Simulation summary

r2SCAN+rVV10 predicts that the reaction Si-H* + GaMe3 → Si-Me* + GaHMe2 (ligand's swap with surface hydrogen) on Si(100)-2×1 slab with the dangling bond of every dimer atom saturated by one H (computational cell spanning 1.18 nm^2) (remark: not checked against measurements) has an E(TS) − E(adsorbed reactants) of 1.10 eV, an E_TS relative to the separated reactants of 0.64 eV, a backward activation energy from the adsorbed product complex of 1.16 eV and an overall energy barrier including desorption (largest rise from any state to a subsequent one) of 1.10 eV.

ωB97M-V//r2SCAN+rVV10 gives the reaction O-Fe(C5H5)* + H2O + H2O → O-Fe(OH)* + CpH + H2O (co-reactant's ligand exchange; following O-H* + FeCp2 → O-Fe(C5H5)* + CpH; the grafted Fe is bonded to one O and one OH of the surface) on α-cristobalite SiO2(101) with single silanols (one OH per surface Si) at 4.9 per nm² (1.63 nm² simulation cell) (remark: r2SCAN+rVV10 missed its lab check on barriers) a surface reaction barrier from the adsorbed reactant, E_act of 1.55 eV, a transition state energy with respect to the isolated reactants of 0.04 eV, a backward barrier from the adsorbed products of 1.26 eV and an overall energy barrier including desorption (largest rise from any state to a later one) of 1.70 eV.

r2SCAN+rVV10 gives the etch step (*Ge)2(*GeF)GeF + HCl(g) → (*Ge)2GeClF + *GeHF (HCl breaking the Ge-Ge dimer bond) on F-Ge(100) surface (2×1, 1 F on each dimer atom) (lateral cell size: 1.28 nm²) (remark: this method missed its lab check on barriers) an E(TS) − E(adsorbed reactants) of 1.12 eV, a barrier height relative to the separated reactants of 0.76 eV, a backward activation energy E_a,b of 1.86 eV and an E_a,overall (largest value of later-state energy minus earlier-state energy) of 1.12 eV.

RPBE//r2SCAN+rVV10 predicts that the reaction N-H* + B(OiPr)3 → N-B(OiPr)2* + iPrOH (first ligand exchange) on (0001)-oriented beta-Si3N4 with surface concentrations of 6.0 NH2/nm2 and 6.0 NH/nm2 (computational cell spanning 1.50 nm^2) (remark: r2SCAN+rVV10 missed its lab check on barriers; a higher saddle may lie on the way) has an E(TS) − E(adsorbed reactants) of 2.04 eV, an E_TS relative to the separated reactants of 2.52 eV, a backward activation energy from the adsorbed product complex of 1.55 eV and an overall energy barrier including desorption (largest rise from any state to a subsequent one) of 2.52 eV.